First-principles data

Ag2MgSiS4 [I-42m] | DFT-r2SCAN | density: 3.80 g/cm³ | energy above competing phases: 29 meV/atom | cohesive energy: 3.74 eV/atom
Ni5Rh3 [Cmmm] | DFT-r2SCAN | density: 10.41 g/cm³ | energy above competing phases: 26 meV/atom | cohesive energy: 4.92 eV/atom | states at Fermi level: 1.00 per eV per atom
Mn16AsO31 [Fmm2] | r2SCAN+U | density: 5.21 g/cm³ | states at Fermi level: 0.07 per eV per atom
Sc4TlS2 [Cmcm] | DFT-r2SCAN | density: 5.16 g/cm³ | energy above competing phases: -3 meV/atom | cohesive energy: 4.83 eV/atom | states at Fermi level: 0.64 per eV per atom